First-principles data

CuRh2Mg3Y3 [P-62m] | r2SCAN | shear modulus 28.7 GPa | Young's modulus 76.6 GPa | Poisson ratio 0.34 | density 5.42 g/cm³ | hydrostatic bulk modulus 77.9 GPa | universal anisotropy index 0.40